Simulation summary

crystal & symmetry & case & theory & remark & result \\
\hline
lanthanum copper selenide LaCuSe$_3$ & R-3c & - & MACE-MPA-0 (machine-learned potential) & - & elastic stiffness constant C$_{44}$ 4.34 GPa; highest zone-center phonon frequency of the computed cell 181.1 1/cm; Poisson's ratio ν$_H$ in the Hill approximation 0.439; polycrystalline longitudinal sound velocity 3.668 km/s; transverse acoustic velocity v$_T$ in polycrystalline form 1.207 km/s; elastic Debye temperature θ$_D$ 145.1 K \\
B$_3$CCo$_2$Gd$_2$ & P1 & at 3 GPa & HSE06 & - & magnetic moment per atom 2.06 μB/atom \\
Sn3P4 & P-43m & - & revTPSS & - & m$_e$* 0.30 m₀ \\
C6H2Br2N2O & P212121 & at 2 GPa & LDA & - & m$_e$* 3.38 m₀ \\
nickel manganese antimonide Ni$_2$MnSb & Pm-3m & - & PBEsol & - & ΔE$_f$ 0.02 eV/atom \\
platinum tin molybdenum sulfide PtSnMoS$_6$ & P3m1 & - & RPA@r2SCAN & - & ΔE$_f$ -0.55 eV/atom \\
Mg2ZnTe3 & Immm & - & r2SCAN+rVV10 & - & volume per atom 25.1 Å³ per atom \\
cobalt nickel antimonide CoNi$_2$Sb$_8$ & P-1 & - & r2SCAN & - & ρ 7.778 g/cc; mean nearest-neighbour distance 2.570 Å; a-axis lattice constant 5.360 Å; lattice constant b 6.435 Å; unit-cell parameter c 7.627 Å; first-shell ⟨d⟩ at the Sb site 2.644 Å \\
Ag$_2$CoCs$_2$MgS$_4$ & C222 & - & PBEsol & - & m$_e$* 0.89 m₀ \\
ScMn3S4 & R-3m & - & WC & - & magnetic moment per atom 0.00 μB/atom \\
ordered Sn$_{0.125}$Si$_{0.875}$ & I-42m & - & CHGNet 0.3.0 (machine-learned potential) & - & frequency of the lowest Γ-point optical mode (negative values denote imaginary frequencies) 58.20 1/cm \\
chlorine (Cl) & Pbca & at 6 GPa & HSE12s & - & m$_e$* 1.15 m₀ \\
Br$_3$Cs$_2$I$_3$Mo & P-3m1 & +2% biaxial strain in the (0001) plane & HSEsol & - & maximum site-projected spin moment 1.790 μB \\
ordered Cd$_{0.2}$Hg$_{0.4}$Zn$_{0.4}$Se & R3m & - & HSE06 & - & calculated minimum direct energy gap 0.827 eV \\
Cu$_2$Se$_2$SnTe & Imm2 & - & MACE-MPA-0 (machine-learned potential) & - & modulus of rigidity (Hill average) 18.21 GPa; Young's modulus (Voigt–Reuss–Hill average) 48.62 GPa; Poisson's ratio ν$_H$ in the Hill approximation 0.335; polycrystalline longitudinal sound velocity 3.586 km/s; transverse acoustic velocity v$_T$ in polycrystalline form 1.787 km/s; elastic Debye temperature θ$_D$ 202.1 K \\
PdTaF6 & Fm-3m & at 4 GPa & r2SCAN & - & calculated VBM–CBM gap 0.00 eV \\
CH$_2$ClI & Pna2$_1$ & - & PBEsol+D3(BJ) & - & calculated minimum direct energy gap 3.581 eV \\
Hf4BP3 & Pm-3m & - & PBEsol & - & volume per atom 16.5 Å³ per atom \\
In$_2$O$_8$P$_2$Sn & P-3 & - & r2SCAN+rVV10 & - & volume per atom 15.6 Å³ per atom \\
C$_{18}$H$_{10}$Cl$_2$O$_2$Te$_2$ & P2$_1$/c & - & HSE06+D3 & - & calculated minimum direct energy gap 1.694 eV \\
Sr4CuAuBi2 & P4/mmm & - & PBEsol & - & modulus of rigidity (Hill average) 22.41 GPa; Young's modulus (Voigt–Reuss–Hill average) 56.28 GPa; elastic stiffness constant C$_{11}$ 67.46 GPa; elastic stiffness constant C$_{12}$ 29.08 GPa; elastic stiffness constant C$_{13}$ 19.20 GPa; elastic stiffness constant C$_{33}$ 75.47 GPa \\
O$_8$Si$_2$SnZr & I-4 & -3% biaxial strain in the (001) plane & PBEsol & - & median optical excitation energy 9.684 eV; strain-induced change in total energy 26.91 meV atom⁻¹; average in-plane normal stress (+ tensile, − compressive) -14.63 GPa \\
ordered Zn$_{0.5}$Cd$_{0.5}$H$_2$F$_4$ & F222 & - & LAK & - & calculated minimum direct energy gap 5.614 eV \\
ZnCuMo2O8 & P-1 & at 8 GPa & HSE06 & - & maximum site-projected spin moment 0.742 μB \\
lead cadmium selenide PbCd$_4$Se$_5$ & Imm2 & -3% uniaxial strain along [001] & PBEsol & doubtful & harmonic average of the effective mass of holes over crystal directions 3.194 m₀ \\
YS2 & P21/c & - & r2SCAN+SOC & - & m$_e$* 0.37 m₀ \\
Ru-Sn compound RuSn$_2$ & I4/mcm & - & PBEsol & - & bulk modulus B 137 GPa \\
ordered GaTe$_{0.5}$Se$_{0.25}$S$_{0.25}$ & Pm & +2% uniaxial strain along [010] & HSE06+D3 & doubtful: the cells may differ in a second way, such as a distortion that only some of them made, so their differences needn't come from the stated change & calculated VBM–CBM gap 1.04 eV \\
Y-Pd-Sn compound YPd$_2$Sn$_2$ & I4/mmm & - & r2SCAN & - & ΔE$_f$ -0.70 eV/atom \\
Be$_2$Mg$_5$S$_4$Se$_3$ & R3m & - & MS1 & doubtful: it includes the strain energy of another functional's geometry & ΔE$_f$ -1.28 eV/atom \\
cubic double perovskite strontium aluminum niobate & - & +3.6% uniaxial strain along [111] & HSE06 & - & volume per atom 12.0 Å³ per atom \\
AsHf$_6$MnP & P-6 & spins ferromagnetic & LDA & doubtful: it includes the strain energy of another functional's geometry & ΔE$_f$ -0.70 eV/atom \\